Simulation summary

[r²SCAN] Y2WMnSi2C (Cm): bulk elastic modulus = 120 GPa
[r²SCAN] TaPd₆Al (P4/mmm): bulk elastic modulus = 202 GPa
[r²SCAN] CaGeO₃ (R-3): bulk elastic modulus = 159 GPa [observed: CaGeO3 (perovskite, Pnma): bulk modulus = 198 GPa]
[r²SCAN] LiOsO₃ (R-3c): bulk elastic modulus = 188 GPa
[r²SCAN] HoCu4Au (F-43m): bulk elastic modulus = 135 GPa
[r²SCAN] TaFeCoGa (F-43m): bulk elastic modulus = 195 GPa
[r²SCAN] SrAu₄Sn (F-43m): bulk elastic modulus = 93 GPa
[r2SCAN+rVV10] Bi₂GeSe₄ (R-3m): bulk elastic modulus = 38 GPa